First-principles data

r2SCAN predicts that B2 LuAu (Pm-3m) (+1% biaxial strain in the (001) plane) (remark: doubtful) has an energy relative to the unstrained cell of 0.174 meV/atom. PET-OMat-S (machine-learned potential) predicts that NiCoFe$_2$ (P4mm) (+4.5% uniaxial strain along [110], other dimensions held) has an energy relative to the unstrained cell of 21.07 meV/atom and a uniaxial stress, positive in tension of 12.69 GPa. PET-MAD-S 1.6 (machine-learned potential) gives ZnS (P6$_3$mc) (+1.6% biaxial strain in the (0001) plane) an energy relative to the unstrained cell of 4.700 meV/atom and a mean in-plane stress, positive in tension of 2.359 GPa. PET-OMAD-S (machine-learned potential) predicts that tetragonal SnK$_2$Cl$_6$ (+2.4% biaxial strain in the (001) plane) has an energy relative to the unstrained cell of 1.508 meV/atom and a mean in-plane stress, positive in tension of 0.343 GPa. MACE-MPA-0 (machine-learned potential) gives ScGeSbTe$_4$ (Cmme) (+1.6% biaxial strain in the (001) plane) an energy relative to the unstrained cell of 3.332 meV/atom and a mean in-plane stress, positive in tension of 1.061 GPa. PBEsol predicts that SnK$_2$GeCl$_6$ (Pm) (+1.5% biaxial strain in the (100) plane) has an energy relative to the unstrained cell of 0.400 meV/atom and a mean in-plane stress, positive in tension of 0.224 GPa. SevenNet-l3i5 (machine-learned potential) gives Ga$_2$In$_2$SeTe$_3$ (Fmm2) (+3.6% shear strain between [010] and [100]) an energy relative to the unstrained cell of 0.186 meV/atom and a shear stress of 0.112 GPa. r2SCAN predicts that SnSi$_3$CGe$_3$ (Pmm2) (-3.6% biaxial strain in the (001) plane) (remark: doubtful) has an energy relative to the unstrained cell of 28.29 meV/atom. PET-OMat-S (machine-learned potential) predicts that NiPdTi$_2$Si$_4$ (Pm) (+4.5% shear strain between [010] and [001]) has an energy relative to the unstrained cell of 9.910 meV/atom and a shear stress of 4.789 GPa. MACE-MPA-0 (machine-learned potential) gives Hf2Ti2VN5 (I4/mmm) (-1% biaxial strain in the (001) plane) an energy relative to the unstrained cell of 3.482 meV/atom and a mean in-plane stress, positive in tension of -5.440 GPa. SevenNet-0 (machine-learned potential) predicts that tetragonal In₂GaAlN₄ (I4̄) (applied [100]–[001] shear of +1.5%) has an energy relative to the unstrained cell of 1.021 meV/atom and a shear stress of 1.625 GPa. PET-OMat-S (machine-learned potential) predicts that NiCoGeSi (Pmm2) (+1.2% biaxial strain in the (010) plane) (remark: doubtful: it relaxed to a cell whose proportions differ from the given one's by over 8%) has an energy relative to the unstrained cell of 1.287 meV/atom and a mean in-plane stress, positive in tension of 1.461 GPa. Vashishta (force field) gives 2H-SiC (P6$_3$mc) (+1.5% biaxial strain in the (10-10) plane, other dimensions held) an energy relative to the unstrained cell of 7.524 meV/atom and a mean in-plane stress, positive in tension of 7.512 GPa. MACE-MPA-0+D3(BJ) (machine-learned potential) predicts that CuAgAl2Se4 (I-4) (+1% biaxial strain in the (001) plane) has an energy relative to the unstrained cell of 0.723 meV/atom and a mean in-plane stress, positive in tension of 0.493 GPa. EAM (force field) predicts that FeCoPd (P3m1) (+2% uniaxial strain along [0001], other dimensions held) has an energy relative to the unstrained cell of 4.200 meV/atom and a uniaxial stress, positive in tension of 5.223 GPa. GFN1-xTB (tight binding) gives ε-Ti$_2$N (-1% biaxial strain in the (001) plane) an energy relative to the unstrained cell of 1.684 meV/atom and a mean in-plane stress, positive in tension of -2.705 GPa. PET-OMat-S (machine-learned potential) predicts that HgCdSTe (P3m1) (-2% biaxial strain in the (0001) plane) has an energy relative to the unstrained cell of 5.687 meV/atom and a mean in-plane stress, positive in tension of -1.473 GPa. PET-OMat-S (machine-learned potential) predicts that Al$_2$Ga (P-3m1) (-2.4% biaxial strain in the (0001) plane) has an energy relative to the unstrained cell of 4.368 meV/atom and a mean in-plane stress, positive in tension of -1.886 GPa. PET-OMat-S (machine-learned potential) predicts that Ti$_2$CoMgO$_6$ (R3) (+3.6% uniaxial strain along [1-100], other dimensions held) has an energy relative to the unstrained cell of 12.22 meV/atom and a uniaxial stress, positive in tension of 9.970 GPa. PET-OMAD-S (machine-learned potential) predicts that a 2D form of GaIn$_3$Se$_3$S (+0.75% biaxial strain in its plane) has an energy relative to the unstrained cell of 0.842 meV/atom and a mean in-plane stress, positive in tension of 0.535 N/m. rigid-ion Morse (force field) predicts that TiZrBa$_2$O$_6$ (P4/mmm) (-1% uniaxial strain along [110]) has an energy relative to the unstrained cell of 1.083 meV/atom and a uniaxial stress, positive in tension of -2.514 GPa. MACE-MPA-0 (machine-learned potential) predicts that Li2PdH4 (I4/mmm) (-3% biaxial strain in the (001) plane) has an energy relative to the unstrained cell of 4.818 meV/atom and a mean in-plane stress, positive in tension of -2.720 GPa. SevenNet-0 (machine-learned potential) gives GaAuSeTe (R3m) (+1% biaxial strain in the (0001) plane) an energy relative to the unstrained cell of 1.496 meV/atom and a mean in-plane stress, positive in tension of 0.825 GPa. PET-OMAD-S (machine-learned potential) gives W$_5$ZrN$_6$ (P-31m) (-0.5% uniaxial strain along [1-100]) an energy relative to the unstrained cell of 0.308 meV/atom and a uniaxial stress, positive in tension of -2.017 GPa. MACE-MPA-0 (machine-learned potential) predicts that NiPtFeMn (Pmmm) (+3% uniaxial strain along [001]) has an energy relative to the unstrained cell of 4.287 meV/atom and a uniaxial stress, positive in tension of 3.778 GPa. PET-OMAD-S (machine-learned potential) gives a 2D form of SnCdS$_3$ (+0.75% biaxial strain in its plane) an energy relative to the unstrained cell of 0.736 meV/atom and a mean in-plane stress, positive in tension of 0.615 N/m. PBE gives NiHfGeSi (Pm) (+2.4% biaxial strain in the (001) plane, other dimensions held) (remark: doubtful) an energy relative to the unstrained cell of 13.53 meV/atom. EAM (force field) predicts that NiPtCo$_6$ (P-6m2) (+2% uniaxial strain along [11-20], other dimensions held) has an energy relative to the unstrained cell of 3.548 meV/atom and a uniaxial stress, positive in tension of 4.880 GPa. PET-OMat-S (machine-learned potential) gives thortveitite-type In2Ge2O7 (C2/m) (+0.8% uniaxial strain along [100]) an energy relative to the unstrained cell of 0.334 meV/atom and a uniaxial stress, positive in tension of 0.994 GPa. PET-OMat-S+D3(BJ) (machine-learned potential) gives Ag$_3$Na$_3$K$_2$Se$_4$ (Cm) (+1% biaxial strain in the (001) plane) an energy relative to the unstrained cell of 0.792 meV/atom and a mean in-plane stress, positive in tension of 0.471 GPa. GFN1-xTB (tight binding) gives CuPt-ordered GaP$_{0.5}$As$_{0.5}$ (+2% biaxial strain in the (0001) plane) an energy relative to the unstrained cell of 7.330 meV/atom and a mean in-plane stress, positive in tension of 2.474 GPa. PBE+D3(BJ) predicts that MoSSe (P-3m1) (+4.5% uniaxial strain along [0001]) has an energy relative to the unstrained cell of 5.190 meV/atom and a uniaxial stress, positive in tension of 1.922 GPa.